Simulation summary

HSEsol predicts that the (112̄0) facet of ordered HgSe₀.₅Te₀.₅ (P3m1) (film thickness 4.4 Å) has an electron affinity of 3.48 eV.

r2SCAN meta-GGA gives the (112̄0) facet of Ga₃P₂As (P3m1) (film thickness 5.8 Å) an electron affinity of 4.94 eV.

HSE06@PBE gives the (001) surface of PbF2 (P41212) (8.0 Å film) an electron affinity of 1.74 eV.

DFT-LDA predicts that the (100) surface of CaMnO3 (Pnma) (8.0 Å film) (remark: not the ground state) has an electron affinity of 5.71 eV.

DFT (PBEsol) gives the (112̄0) facet of Cd₂AsBr (P3m1) (film thickness 8.9 Å) an electron affinity of 4.36 eV.

LAK predicts that a nanosheet of ordered GaTe₀.₅Se₀.₅ (P3̄m1) (3 layers thick) (remark: doubtful) has an electron affinity of 3.70 eV.

DFT (PBE) predicts that a nanosheet of germanium diselenide (GeSe₂) has an electron affinity of 4.36 eV.

DFT (PBE) gives the (110) surface of zinc-blende AlAs (F-43m) (8.1 Å film) an electron affinity of 4.19 eV. As measured, AlAs (F-43m) has an electron affinity of 3.5 eV (300 K).

AM05 gives the (010) facet of ordered Ga₀.₈Al₀.₂As (Cm) (film thickness 8.2 Å) an electron affinity of 3.77 eV.

DFT (PBE) gives the (112̄0) facet of ScTlSe₂ (R3̄m) (film thickness 5.9 Å) an electron affinity of 3.78 eV.

DFT (PBE) gives the (110) surface of thortveitite (Sc2Si2O7) (C2/m) (10.3 Å film) an electron affinity of 3.09 eV.

DFT-LDA gives a sheet of Ge2SSe (Pm) (2 layers) (remark: doubtful) an electron affinity of 3.88 eV.

DFT (PBEsol) predicts that a nanosheet of magnesium iodide (MgI₂) has an electron affinity of 2.77 eV.

DFT (PBEsol) predicts that the (110) facet of zinc-blende aluminium phosphide (film thickness 7.7 Å) has an electron affinity of 4.49 eV.

DFT (PBEsol) gives the (001) surface of rutile TiO2 (P42/mnm) (5.9 Å film) an electron affinity of 4.15 eV. Experimentally, TiO2 (rutile, P42/mnm) has an electron affinity of 3.9 eV (approximate).

PBE0@PBE predicts that the (110) facet of zinc-blende Si₀.₅Ge₀.₅ (F4̄3m) (3.9 Å slab, dangling bonds saturated with H) has an electron affinity of 2.18 eV.